Calculated properties

Within r²SCAN, Ni2InGe (P21/m) is found to have a reflectance at a wavelength of 450 nm of 51 %, a reflectance at a wavelength of 550 nm of 51 %, a reflectance at a wavelength of 633 nm of 59 % and a reflectance at a wavelength of 650 nm of 59 %.
Pd₃SnTe (Pmc2₁) was studied in r²SCAN, where its reflectance at a wavelength of 450 nm equals 47 %, its reflectance at a wavelength of 550 nm equals 57 %, its reflectance at a wavelength of 633 nm equals 62 % and its reflectance at a wavelength of 650 nm equals 63 %.
SrRh₂H₇ (Cmmm) was studied in r²SCAN, where its reflectance at a wavelength of 450 nm equals 43 %, its reflectance at a wavelength of 550 nm equals 57 %, its reflectance at a wavelength of 633 nm equals 58 % and its reflectance at a wavelength of 650 nm equals 58 %.
HfNbMo₂ (Fm3̄m) was studied in r²SCAN, where its reflectance at a wavelength of 450 nm equals 50 %, its reflectance at a wavelength of 550 nm equals 50 %, its reflectance at a wavelength of 633 nm equals 54 % and its reflectance at a wavelength of 650 nm equals 56 %.
Within r²SCAN, Ru₂TiGe (P4/mmm) is found to have a reflectance at a wavelength of 450 nm of 57 %, a reflectance at a wavelength of 550 nm of 53 %, a reflectance at a wavelength of 633 nm of 52 % and a reflectance at a wavelength of 650 nm of 52 %.
Within r²SCAN, Y₃Si₄ (Cmcm) is found to have a reflectance at a wavelength of 450 nm of 51 %, a reflectance at a wavelength of 550 nm of 50 %, a reflectance at a wavelength of 633 nm of 55 % and a reflectance at a wavelength of 650 nm of 56 %.
Ca₂MgPd₃Sn₄ (P4̄m2) was studied in r²SCAN, where its reflectance at a wavelength of 450 nm equals 32 %, its reflectance at a wavelength of 550 nm equals 57 %, its reflectance at a wavelength of 633 nm equals 70 % and its reflectance at a wavelength of 650 nm equals 71 %.
Within r²SCAN, LaRu₂B₆ (Immm) is found to have a reflectance at a wavelength of 450 nm of 41 %, a reflectance at a wavelength of 550 nm of 52 %, a reflectance at a wavelength of 633 nm of 54 % and a reflectance at a wavelength of 650 nm of 54 %.
Within r²SCAN, Y₃NiHg₂In₃ (P6̄2m) is found to have a reflectance at a wavelength of 450 nm of 50 %, a reflectance at a wavelength of 550 nm of 47 %, a reflectance at a wavelength of 633 nm of 54 % and a reflectance at a wavelength of 650 nm of 57 %.
Within r²SCAN, BaRhCuSb₂ (P4/nmm) is found to have a reflectance at a wavelength of 450 nm of 30 %, a reflectance at a wavelength of 550 nm of 32 %, a reflectance at a wavelength of 633 nm of 41 % and a reflectance at a wavelength of 650 nm of 42 %.
Co₄ZnAl₅ (P4/mmm) was studied in r²SCAN, where its reflectance at a wavelength of 450 nm equals 46 %, its reflectance at a wavelength of 550 nm equals 54 %, its reflectance at a wavelength of 633 nm equals 51 % and its reflectance at a wavelength of 650 nm equals 52 %.
Nb₄GaSnC₂ (P6̄m2) was studied in r²SCAN, where its reflectance at a wavelength of 450 nm equals 51 %, its reflectance at a wavelength of 550 nm equals 48 %, its reflectance at a wavelength of 633 nm equals 46 % and its reflectance at a wavelength of 650 nm equals 46 %.
Within r²SCAN, ZrVSn (I4/mmm) is found to have a reflectance at a wavelength of 450 nm of 50 %, a reflectance at a wavelength of 550 nm of 50 %, a reflectance at a wavelength of 633 nm of 52 % and a reflectance at a wavelength of 650 nm of 52 %.
Within r²SCAN, Mg₆CdIn (P6̄m2) is found to have a reflectance at a wavelength of 450 nm of 86 %, a reflectance at a wavelength of 550 nm of 85 %, a reflectance at a wavelength of 633 nm of 84 % and a reflectance at a wavelength of 650 nm of 84 %.
Within r²SCAN, RhIn₄ (P4/mmm) is found to have a reflectance at a wavelength of 450 nm of 62 %, a reflectance at a wavelength of 550 nm of 56 %, a reflectance at a wavelength of 633 nm of 62 % and a reflectance at a wavelength of 650 nm of 63 %.
Within r²SCAN, ScInSn (P2₁/c) is found to have a reflectance at a wavelength of 450 nm of 62 %, a reflectance at a wavelength of 550 nm of 63 %, a reflectance at a wavelength of 633 nm of 63 % and a reflectance at a wavelength of 650 nm of 63 %.
La₂Zn₂In (Cmmm) was studied in r²SCAN, where its reflectance at a wavelength of 450 nm equals 56 %, its reflectance at a wavelength of 550 nm equals 58 %, its reflectance at a wavelength of 633 nm equals 57 % and its reflectance at a wavelength of 650 nm equals 56 %.
Within r²SCAN, NbRh3Sn2 (Imma) is found to have a reflectance at a wavelength of 450 nm of 53 %, a reflectance at a wavelength of 550 nm of 53 %, a reflectance at a wavelength of 633 nm of 53 % and a reflectance at a wavelength of 650 nm of 53 %.
Within r²SCAN, Mg₂Pd₆Au (P4₂/mnm) is found to have a reflectance at a wavelength of 450 nm of 55 %, a reflectance at a wavelength of 550 nm of 57 %, a reflectance at a wavelength of 633 nm of 61 % and a reflectance at a wavelength of 650 nm of 62 %.
Within r²SCAN, EuGe2 (Cmmm) is found to have a reflectance at a wavelength of 450 nm of 51 %, a reflectance at a wavelength of 550 nm of 54 %, a reflectance at a wavelength of 633 nm of 54 % and a reflectance at a wavelength of 650 nm of 56 %.
Sc₄Pt₃In (P4/mmm) was studied in r²SCAN, where its reflectance at a wavelength of 450 nm equals 27 %, its reflectance at a wavelength of 550 nm equals 32 %, its reflectance at a wavelength of 633 nm equals 49 % and its reflectance at a wavelength of 650 nm equals 52 %.
Within r²SCAN, La₆In₅Sn (Cmmm) is found to have a reflectance at a wavelength of 450 nm of 57 %, a reflectance at a wavelength of 550 nm of 58 %, a reflectance at a wavelength of 633 nm of 61 % and a reflectance at a wavelength of 650 nm of 62 %.
V2Mn (I4/mmm) was studied in r²SCAN, where its reflectance at a wavelength of 450 nm equals 59 %, its reflectance at a wavelength of 550 nm equals 60 %, its reflectance at a wavelength of 633 nm equals 60 % and its reflectance at a wavelength of 650 nm equals 59 %.
PaPdCu₄ (F4̄3m) was studied in r²SCAN, where its reflectance at a wavelength of 450 nm equals 53 %, its reflectance at a wavelength of 550 nm equals 47 %, its reflectance at a wavelength of 633 nm equals 47 % and its reflectance at a wavelength of 650 nm equals 47 %.
Within r²SCAN, BaPt₂In₉ (P6/mmm) is found to have a reflectance at a wavelength of 450 nm of 67 %, a reflectance at a wavelength of 550 nm of 69 %, a reflectance at a wavelength of 633 nm of 72 % and a reflectance at a wavelength of 650 nm of 72 %.
Fr₄Pa₃O₁₀ (I4/mmm) was studied in r²SCAN, where its reflectance at a wavelength of 450 nm equals 12 %, its reflectance at a wavelength of 550 nm equals 10 %, its reflectance at a wavelength of 633 nm equals 9 % and its reflectance at a wavelength of 650 nm equals 9 %.
Within r2SCAN+rVV10, TlAmS₂ (R3̄m) is found to have a reflectance at a wavelength of 450 nm of 24 %, a reflectance at a wavelength of 550 nm of 29 %, a reflectance at a wavelength of 633 nm of 24 % and a reflectance at a wavelength of 650 nm of 23 %.
Within r²SCAN, CsCl-type ScZn is found to have a reflectance at a wavelength of 450 nm of 46 %, a reflectance at a wavelength of 550 nm of 48 %, a reflectance at a wavelength of 633 nm of 50 % and a reflectance at a wavelength of 650 nm of 50 %.
Within r²SCAN, MgHf₂In₃ (Cmmm) is found to have a reflectance at a wavelength of 450 nm of 58 %, a reflectance at a wavelength of 550 nm of 53 %, a reflectance at a wavelength of 633 nm of 52 % and a reflectance at a wavelength of 650 nm of 52 %.
Sc₄PdCu₂Al (R3̄m) was studied in r²SCAN, where its reflectance at a wavelength of 450 nm equals 42 %, its reflectance at a wavelength of 550 nm equals 44 %, its reflectance at a wavelength of 633 nm equals 47 % and its reflectance at a wavelength of 650 nm equals 48 %.
Within r²SCAN, Zr6PdZn (I4/mmm) is found to have a reflectance at a wavelength of 450 nm of 53 %, a reflectance at a wavelength of 550 nm of 64 %, a reflectance at a wavelength of 633 nm of 65 % and a reflectance at a wavelength of 650 nm of 66 %.
Within r²SCAN, Hf₂Pd₉Al (P4/mmm) is found to have a reflectance at a wavelength of 450 nm of 63 %, a reflectance at a wavelength of 550 nm of 60 %, a reflectance at a wavelength of 633 nm of 60 % and a reflectance at a wavelength of 650 nm of 60 %.